Computed values

Crystal; Symmetry; System; Theory; Result
Ta3Si; P42/n; -; r2SCAN; magnetic moment 0.0 μB/atom
Sr2MoO4; Cmce; -; r2SCAN+U; formation energy -2.8 eV/atom
Pb2P3O10; Cm; (010) facet; r2SCAN; work function 7.7 eV
AgCdInSe3; Cc; -; HSE06; calculated band gap 0.9 eV
Sc3NiC4; Immm; -; r2SCAN; "density 4.52 g/cm³; energy above competing phases -11 meV/atom; cohesive energy 6.44 eV/atom; states at Fermi level 0.21 per eV per atom"
La3Co2Al3; C2/m; neutral cobalt vacancy, Co-rich; r2SCAN; formation energy 0.7 eV
Ba2MnO3; C2/c; face: (0 1 0); r2SCAN+U; free energy of adsorbed OH -0.43 eV
Mo3N2; R-3m; -; r2SCAN+rVV10; "density 9.42 g/cm³; energy above competing phases 12 meV/atom; cohesive energy 6.00 eV/atom; states at Fermi level 0.51 per eV per atom"